First-principles data

At the PET-OMat-S (machine-learned potential) level, PtNi₃Cu₂ [P3̄m1] shows a lowest optical phonon at the zone centre (negative if imaginary) of 85.39 cm⁻¹.
At the PET-OMat-S (machine-learned potential) level, W₇Ni [Im3̄m] shows a shear modulus (Hill average) of 115.5 GPa, a Young's modulus (Hill average) of 303.6 GPa, an elastic constant C11 of 385.3 GPa, an elastic constant C12 of 216.5 GPa, an elastic constant C44 of 142.5 GPa and a Poisson's ratio (Hill average) of 0.315.
At the r²SCAN+rVV10 level, SnTe₂ [P6₃/mmc] shows a volume of 31 Å³ per atom.
At the PET-MAD-S 1.6 (machine-learned potential) level, InAlS₃ [P6₃/mmc] (+1% isotropic strain within the (101̄0) plane) shows an energy relative to the unstrained cell of 1.519 meV/atom and a mean in-plane stress, positive in tension of 1.146 GPa.